According to r2SCAN meta-GGA, InCrSeF2 (space group P4/mmm) has a volume-normalized absorption cross section of a small nanosphere in water (400–700 nm) of 37 μm²/μm³ and a volume-normalized absorption cross section of a small nanosphere in water (700–1350 nm) of 9.0 μm²/μm³.
According to r2SCAN meta-GGA, SrIrAl4 (space group Pmma) has an elastic shear modulus of 48.4 GPa, a Young's modulus of 118 GPa, a Poisson's ratio ν of 0.22, a theoretical density of 5.40 g/cm^3, a hydrostatic bulk modulus of 67.2 GPa and a universal anisotropy index A^U of 0.80.
At the r2SCAN meta-GGA level, Co2Pd5Pt4 (space group P2/m) shows a mean atomic volume of 15 Å^3/atom.
At the r2SCAN meta-GGA level, Ca2ZrTaN4 (space group P2/m) (remark: metallic, and in good metals electrons carry most of the heat) shows a ratio of bulk to shear moduli (K/G) of 1.32, a longitudinal speed of sound of 7.61 km s⁻¹, a transverse sound velocity of 4.67 km s⁻¹, an average elastic wave velocity v_m of 5.15 km s⁻¹, a Debye temperature of 659 K and a minimum lattice thermal conductivity κ_min of 1.7 W/(m·K).
According to r2SCAN meta-GGA, Co2Ni3Pt3 (space group Pmmm) has a maximum ρλ over the transport axes of 8.83 ×10⁻¹⁶ Ω m² and a current spin polarization of 40 %.
At the r2SCAN meta-GGA level, Rb3LuF6 (space group C2/m) shows a m_e* at 8° from the (100) plane normal of 0.51 m_0, an effective mass of electrons along the crystallographic b axis of 0.53 m_0 and an electron effective mass m_e* at 8° from c of 0.57 m_0.
According to r2SCAN+rVV10, C8H22Al2F2N2O8P2 (space group P-1) has a second-order elastic constant C24 of 0.8 GPa, a second-order elastic constant C25 of -0.7 GPa, a second-order elastic constant C26 of 2.4 GPa, a second-order elastic constant C34 of 1.9 GPa, a second-order elastic constant C35 of -1.8 GPa and a second-order elastic constant C36 of 1.7 GPa.
According to r2SCAN + spin-orbit coupling, (NH4)2MoS4 (space group Pnma) has a r2SCAN band gap with spin-orbit coupling of 1.72 eV.
At the r2SCAN+rVV10 level, Cs2HgCdBr6 (space group P21/c) shows a number of electrons in occupied 5p states per Cs atom of 6.0, a mean energy of the filled cesium 5p states measured from the valence band edge of -6.82 eV, a number of electrons in occupied 5d states per Hg atom of 10, a mean energy of the filled mercury 5d states measured from the valence band edge of -5.89 eV, a number of electrons in occupied 4d states per Cd atom of 10 and a mean energy of the filled cadmium 4d states measured from the valence band edge of -7.62 eV.
At the r2SCAN+rVV10 shifted to the HSE06 gap level, C18H20CuN4O6 (space group P-1) shows a long-wavelength index of refraction of 1.74, an optical dielectric constant of 3.02, an index of refraction at 589 nm of 1.78, a long-wavelength birefringence of 0.380, a birefringence value (Δn) at λ = 589 nm of 0.441 and an Abbe value of 22.
At the r2SCAN shifted to the HSE06 gap level, SrPb2NpO6 (space group R3) shows a long-wavelength index of refraction of 2.21, an optical dielectric constant of 4.90, an index of refraction at 589 nm of 2.29, a long-wavelength birefringence of 0.049, a birefringence value (Δn) at λ = 589 nm of 0.057 and an Abbe value of 20.
According to r2SCAN meta-GGA, Sr2Pd4GaGe3 (space group P-4m2) has a plasma frequency of 4.80 eV, a Fermi velocity v_F (rms) of 5.89 ×10⁵ m/s, a resistivity–mean free path product (ρλ) of 13.0 ×10⁻¹⁶ Ω m², a ħω_p,min of 3.57 eV, a maximum Drude plasma frequency of 5.31 eV and a product of bulk resistivity and mean free path (ρ_0λ) along the optimal axis of 10.3 ×10⁻¹⁶ Ω m².